DFT results

At the LAK on r2SCAN geometries level, a Zn atom (bonded to 4 O; 3.60 Å from the defect) at an O vacancy holding one H (charge -1; as H on metal; the missing O was bonded to 2 Ga and 1 Zn; nearest metals Zn at 1.6 Å, Ga at 1.8 Å, Ga at 1.9 Å, Zn at 3.2 Å and In at 3.3 Å) in amorphous InGaZnO4 (a-InGaZnO4) (remark: such values missed their lab check; a learned potential made the glass; it may ionize in a larger cell; metals trap two of the electrons, and in HSE06 such forms are almost never as stable as charge +1) shows a QCC C_Q for Zn-67 of 26.7 MHz.